Computed values

(101)-oriented Li₃Sr₃Ni₄N₄ surface [Immm, orthorhombic], without spin polarization by LDA -> surface energy 0.99 J/m²
Ba₂UN₃ [Cmme, orthorhombic], gap: HSE06, wavelength: 193, period: 100, width: 30, height: 150 by an index that was given by hand (remark: with an index that was given by hand) -> wire-grid extinction ratio at 193 nm 26.3 dB, wire-grid transmittance at 193 nm 28 %, film's refractive index n at 193 nm 1.88, film's extinction coefficient k at 193 nm 1.43
cattierite (cobalt disulphide), (210) surface plane by r²SCAN -> surface energy 0.90 J/m²
CuZn₂AlSe₄ [I4̄2m, tetragonal] by an optimally tuned hybrid (PBE-based) -> tuned share of exact exchange at short range 35.0 %, spread of the Wannier function that it's tuned on 2.85 Å²
dirubidium pentafluoroaluminate (Rb₂AlF₅) [P4/mmm, tetragonal] by rev-vdW-DF2 -> net moment 0.00 μB per atom
Ho3Cu4Sn4 [C2/m] by r²SCAN -> density 9.12 g/cm³, energy above competing phases 8 meV/atom, states at Fermi level 0.20 per eV per atom
BaNb2O6 [Pbam], temperature: 300 by HSE -> lattice thermal conductivity in its best direction at 300 K by the Boltzmann equation in HSE06 6.28 W/(m K), mean lattice thermal conductivity with one isotope of each element at 300 K by the Boltzmann equation in HSE06 3.27 W/(m K), share of the heat-carrying phonons' scattering that is by four-phonon collisions at 300 K by the Boltzmann equation in HSE06 10.3 %, free path beyond which half of the heat is carried at 300 K by the Boltzmann equation in HSE06 3.4 nm, lattice thermal conductivity along a at 300 K by the Boltzmann equation in HSE06 1.94 W/(m K), lattice thermal conductivity along b at 300 K by the Boltzmann equation in HSE06 1.56 W/(m K)
Y₃CoO₆ [Cmc2₁, orthorhombic] by Boltzmann equation in r2SCAN (remark: without scattering by spins) -> ratio of the best direction's lattice thermal conductivity to the worst's at 300 K by the Boltzmann equation in r2SCAN 1.66, lattice thermal conductivity in its worst direction at 300 K by the Boltzmann equation in r2SCAN 2.92 W/(m K), mean lattice thermal conductivity at 300 K by the Boltzmann equation in r2SCAN 3.72 W/(m K), mean lattice thermal conductivity in r2SCAN at 300 K in grains of 20 nm 1.85 W/(m K)
SrZn2O3 [Immm] by TASK -> calculated band gap 2.72 eV
ErFe5Al7 [Imm2] by r²SCAN -> density 5.64 g/cm³, energy above competing phases -3 meV/atom, states at Fermi level 0.37 per eV per atom
LiBa₄Pb₁₂ [Im3̄m, cubic] by r²SCAN -> calculated band gap 0.00 eV
Sr₃PrMn₂O₈ [Amm2, orthorhombic] by r²SCAN -> energy of formation -2.90 eV per atom
strontium digermanide (SrGe₂) [P3̄m1, trigonal], (112̄2) surface plane by r²SCAN -> work function 3.12 eV
(001)-oriented Ca₂(O₂)Cl₂ surface [C2/m, monoclinic] by r²SCAN -> ionization potential 8.09 eV
zinc tetracyanidoborate (ZnB₂C₈N₈) [P3̄m1, trigonal], (011̄2) surface plane by r2SCAN+rVV10 -> surface energy 0.28 J/m²
WZ indium monophosphide by r2SCAN+rVV10 -> lattice thermal conductivity in its best direction at 300 K by the Boltzmann equation in r2SCAN 60.48 W/(m K)